Computed values

BaLa2CoS5 (I4/mcm), (101) surface, ending in half a plane of S over La, from the bulk band edges by r2SCAN -> EA 4.20 eV
Y₃Rh₂Si₃ (Cmcm), dilute As solute by r2SCAN (remark: it replaces Si; with a chemical potential of -1.31 eV for the replaced atom) -> solution energy referenced to the solute's elemental chemical potential -2.44 eV
Ba₂SrZn₂Ge₂ (R-3m) by r2SCAN+rVV10 -> monolayer total magnetic moment 1.96 μB per formula unit, out-of-plane distance between a layer's outermost nuclei 9.08 Å, strain ε of the layer when freed from the bulk 0.3 %, bulk interlayer spacing 13.44 Å, min. interlayer contact length 4.96 Å
TiSn3O8 (Immm), interstitial H by r2SCAN with HSE06 band edges (remark: further charges may be stable) -> (1+/0) defect level above the top of the valence band 3.10 eV, (1+/0) defect level below the bottom of the conduction band 0.66 eV
Cu2AlS3 (Imm2), (011) surface, ending in half a plane of Cu over S and Al and, on the other side, ending in half a plane of Cu over S and Cu by r2SCAN -> averaged surface energy E_surf 0.54 J/m², mean direction-averaged surface stress (tensile positive) -0.2 N/m
Ir₃Se₈ (R-3) by r2SCAN -> DOS at E_F with SOC 0.40 per eV per atom
BN (F-43m), Be at the B position by HSE06 (remark: shallow levels aren't counted) -> only thermodynamically stable charge state -1 e
IrF₅ (C2/c) by r2SCAN+rVV10 -> E_f -1.59 eV per atom